Simulation summary

monoclinic HfO2 (P21/c), S on O's site next to Y on Hf's site, charge +1, on the O site with 3 Hf at 2.04 to 2.14 Å, atom: S with 1 O at 1.71 Å, 3 Hf at 2.51 to 2.67 Å and 1 Y at 2.71 Å, part of the defect | r²SCAN | ground-state Bader charge of S: -0.14 e
monoclinic ZnGaInO$_{4}$ (#10), nitrogen–vacancy defect pair (NO–VIn), Ga and Zn ordered in rows, charge +1, spin 1/2, on the In site with 6 O at a mean 2.19 Å and the O site with 1 Ga and 3 In at a mean 2.15 Å, about C1 symmetry, nucleus: In with 6 O at 2.11 to 2.46 Å, 2.85 Å from the atom with the most spin | DD-PBE0 on HSE06 geometries (remark: the isotropic part lacks core polarization) | Fermi contact hyperfine parameter a of ¹¹⁵In: 70.0 MHz | axial component of the ¹¹⁵In hyperfine tensor, (A∥ − a$_{iso}$)/2: 4.33 MHz
reaction Ir(EtCp)(cod)* → Ir(EtCp)* + cod* on Ir(111) precovered with 1.2 (EtCp) per nm², 1.61 nm² cell, cod: 1,5-cyclooctadiene | rev-vdW-DF2 (remark: this method missed its lab check on clean surfaces' barriers; a lower path, on which other bonds change too, may exist; DFT didn't follow the whole path) | intrinsic activation energy of the surface step, from the adsorbed reactant: 2.15 eV | E$_{TS}$ relative to the gas-phase reactant: 0.82 eV
clean Ta(110), surface Ta atom (bonded to 10 Ta, and to Si of the adsorbate; level with the adsorbate-free surface's top heavy atom) beside reacted SiHMe3 (split into C3H9Si (on Ta) and H (on Ta)), coverage 0.81 per nm² | r2SCAN ΔSCF on r2SCAN+rVV10 geometries (remark: its lab check passed, but had no case like this; other products may be lower) | E$_{B}$(Ta 4f7/2) (E$_{F}$ = 0, calibrated to one experimental line): 21.91 eV | Ta 4f7/2 binding energy shift relative to the substrate peak: 0.34 eV | initial-state component of the Ta 4f7/2 binding energy shift with respect to the substrate line: 0.41 eV | final-state (screening) contribution to the Ta 4f7/2 binding energy shift from the substrate line: -0.07 eV
gaseous CoF(NH2), name: amidofluorocobalt | binary-encounter-Bethe (BEB) theory on G0W0 levels//ωB97X-D3(BJ) (remark: not checked against measurements) | electron-impact total ionization cross section (TICS) at 10 eV: 0.0164 Å² | electron-impact total ionization cross section (TICS) at 12 eV: 0.244 Å² | electron-impact total ionization cross section (TICS) at 15 eV: 0.886 Å² | electron-impact total ionization cross section (TICS) at 20 eV: 2.33 Å² | electron-impact total ionization cross section (TICS) at 30 eV: 4.47 Å² | electron-impact total ionization cross section (TICS) at 50 eV: 6.58 Å²
polar Pca2₁ phase of ZrO$_{2}$ with 12.5 cat.% Ga and compensating vacancies on 3.12% of O sites, (111) film at +2% biaxial strain, one quasi-random Zr28Ga4O62 cell, uniform polarization reversal through the tetragonal structure | HSE06 on r2SCAN+rVV10 geometries (remark: not checked against measurements; the polar phase is strongly distorted; the tetragonal structure is distorted; the reversed state isn't stable) | ΔE‡ to reach the t phase: 3.6 meV per formula unit
oxygen vacancy (V_O) in amorphous indium gallium zinc oxide with In:Ga:Zn = 1:3:6, 32 sampled sites that can trap electrons, Fermi level at the conduction band minimum | HSE (remark: a learned potential made the glass; not checked against measurements) | sites stable in the 0 charge state, as a share of all sites: 56 % | sites stable in the +2 charge state, as a share of all sites: 44 %
the reaction CHCHCH* → C2H2* + CH* on Al-terminated NiAl(100) | harmonic transition-state theory on rev-vdW-DF2 (remark: this method missed its lab check on barriers; a much lower path may exist) | log10(k$_{1}$/s⁻¹), forward step, T = 200 °C: -8.2 | log10(k$_{1}$/s⁻¹), forward step, T = 300 °C: -4.5 | log10(k$_{1}$/s⁻¹), forward step, T = 400 °C: -1.9 | base-10 logarithm of the per-site reverse rate constant in s⁻¹ at 300 °C and unit coverages: -2.7
a bilayer of SnSSe (Se-Sn-S from the bottom) on PtSe2 midway between AbC AbC and AbC BcA stacking, sites lettered from the bottom, anions in capitals, strained to a common lattice | rev-vdW-DF2 (remark: not checked against measurements) | electrostatic potential jump from the vacuum below to the vacuum above: -261.8 mV
Si nitride Si-N scission by H$_{3}$PO$_{4}$ (SiF$_{3}$-N(SiH$_{3}$)$_{2}$ cluster, aqueous phase), 4 further explicit waters, etchant at 1 mol/L, associative path | ωB97M-V/SMD//B3LYP-D4 (remark: this method missed its lab check; ωB97M-V's Si-N barriers are far below those from measured etch rates) | ΔG‡(25 °C, largest rise from reactants or any earlier minimum): 35.3 kJ mol⁻¹ | log10 of the Eyring rate constant per bond (s⁻¹) at 25 °C and 1 M etchant: 6.6 | decimal logarithm of the second-order Eyring rate coefficient per bond in dm³ mol⁻¹ s⁻¹ at 25 °C and infinite dilution: 6.6
bilayer of H-WSTe (S-W-Te from the bottom) on H-WSTe (Te-W-S from the bottom) in AbA CbC stacking, sites lettered from the bottom, anions in capitals | rev-vdW-DF2 with spin-orbit coupling (remark: not checked against measurements) | energy of the valence band top at the Gamma point measured from the vacuum level above: -3.742 eV | layer-resolved VBM weight (layer 1, numbered bottom to top): 50 % | layer-resolved VBM weight (layer 2, numbered bottom to top): 50 % | CB edge position (0.56 of the way from the zone centre to K) vs. top vacuum level: -3.381 eV | fraction of the CBM probability density in layer 1 from the bottom: 50 % | fraction of the CBM probability density in layer 2 from the bottom: 50 %
hexagonal La$_{2}$O$_{3}$, fluorine–zirconium defect pair (FO–ZrLa), charge +1, spin 1/2, on the O site with 6 La at a mean 2.73 Å, about C1 symmetry, nucleus: La with 7 O at 2.34 to 2.78 Å, 6.39 Å from the atom with the most spin | HSE (remark: hardly checked against measurements for such a metal; the isotropic part lacks core polarization) | isotropic HFCC for lanthanum-139: 13.1 MHz | lanthanum-139 axial hyperfine parameter b (with A∥ = a + 2b): -0.23 MHz
As_Mo point defect in suspended monolayer 2H-MoS$_{2}$ | r2SCAN+rVV10 + spin-orbit coupling (remark: such values missed their lab check) | trap level E$_{t}$ − E$_{v}$ (2-/1-): 2.39 eV | trap depth E$_{c}$ − E$_{t}$ (2-/1-): -0.66 eV | CTL (-1/-2) w.r.t. vacuum: -3.73 eV
perovskite BaZrO3 with 2 Bi for Ba and 1 Ba vacancy in 8 formula units, lowest arrangement found, stress-free, space group P4mm, pseudocubic axes a ≤ b ≤ c | LDA (remark: the same calculation in PBEsol on the r2SCAN+rVV10 structure missed its lab check) | electronic dielectric constant along a: 4.98 | ε^∞_bb: 4.98 | ε$_{∞}$ (E ∥ c): 4.99
β-Ga2O3 (C2/m), Ca on Ga's site next to Ti on Ga's site, charge +1, spin 1/2, on the Ga site with 6 O at a mean 2.00 Å and the Ga site with 6 O at a mean 2.00 Å, about C1 symmetry, nucleus: O with 2 Ga at 1.91 to 2.07 Å and 1 Ca at 2.30 Å, with the most spin | r2SCAN on HSE06 geometries (remark: in a test radical the isotropic part was over 25% off the all-electron value) | isotropic part of the ¹⁷O hyperfine tensor: -90.9 MHz | ¹⁷O dipolar hyperfine coupling T (A∥ = a$_{iso}$ + 2T): -107 MHz
Si(111) slab with Cl surface coverage of 7.8 atoms per square nanometre, built from the bare (2×2) surface with adatoms and rest atoms, 1.53 nm² cell | rev-vdW-DF2//r2SCAN+rVV10 (remark: a rebuilt layer, which a real surface needn't reach; r2SCAN+rVV10 missed its lab check on level shifts) | vacuum level offset between the modified and unmodified surfaces (modified minus unmodified), referenced to the bulk-like region of the slab: 0.84 eV